Rb2LiAlAs2 in P-4m2, tetragonal
functional: HSE06+D3
calculated direct gap E_g^dir: 1.35 eV
calculated band gap with SOC: 1.17 eV
mass density: 4.11 g cm⁻³
energy relative to competing phases: 51 meV atom⁻¹

Hf2GaN in P63/mmc, hexagonal
functional: r²SCAN
average volume per atom: 15.4 Å³/atom

CaTbTl2 in P4/mmm, tetragonal
functional: BEEF-vdW
average volume per atom: 29.2 Å³/atom

Sr7Nb2O12 in R-3, rhombohedral
functional: MS2
ΔH_f: -2.91 eV per atom

alpha-MoO3 in Pnma
functional: r²SCAN+U+rVV10, harmonic
softest zone-centre optic mode frequency (r²SCAN+U, negative when imaginary): 51 cm⁻¹
highest zone-centre mode frequency from r²SCAN+U, neglecting LO–TO splitting: 1060 cm⁻¹
r2SCAN+U frequency of the lowest cell-doubling zone-boundary phonon (imaginary modes listed as negative): 34 cm⁻¹
imaginary soft-mode frequency from r2SCAN with a Hubbard U correction (most negative value, 0 if none): 0 cm⁻¹
maximum phonon frequency ω_max calculated with r²SCAN+U: 1062 cm⁻¹
centroid of the r2SCAN+U phonon DOS: 414 cm⁻¹
measured: highest zone-centre phonon = 1004 cm⁻¹ (298 K, b_u Mo-O stretch, infrared)

Sc3Zr4N8(111) slab in C2/m, monoclinic
functional: r²SCAN
specific surface energy: 1.48 J m⁻²

BaCu2TiS4 in P3121
functional: HSE06
ΔH_f: -1.30 eV per atom

Hf2Zr7InC8Sb in P-6m2, hexagonal
functional: r²SCAN
net spin moment: 0.00 μB per atom

ordered Rb0.5Na0.5LuO2 in P63/mmc, hexagonal
functional: r²SCAN
shear modulus of elasticity: 60 GPa
elastic modulus: 149 GPa

K2OsF6 in P-3m1, trigonal
functional: r²SCAN
elongation ratio of the Wulff shape: 1
equilibrium crystal shape (ECS) flatness: 1.19
Wulff area fraction of the main facet family: 45 %
mean specific surface energy of the Wulff polyhedron: 0.23 J m⁻²
formation energy ΔE_f for a 5 nm crystallite: -2.491 eV per atom
equilibrium crystal shape (ECS) sphericity Ψ: 0.92

NiV2O6 in P2/m, monoclinic
functional: r²SCAN+U
shear modulus of elasticity: 24 GPa
elastic modulus: 62 GPa

Cu24Al7Sb in Pm-3m, cubic
functional: r²SCAN
bulk modulus B_0: 147 GPa

LuUO4(111) slab in I41/amd, tetragonal
functional: r²SCAN
specific surface energy: 0.85 J m⁻²

Na2Ag5CuO8 in P-4m2, tetragonal
functional: r²SCAN
mass density: 6.62 g cm⁻³
energy relative to competing phases: 15 meV atom⁻¹
crystal binding energy relative to isolated atoms: 3.27 eV per atom
total DOS at the Fermi energy: 0.35 per eV per atom

ZnPdO2 in P42/mmc, tetragonal
functional: HSE06
net spin moment: 0.00 μB per atom

Zn2InPN4 in Pmn21, orthorhombic
functional: HSE06
ΔH_f: -0.36 eV per atom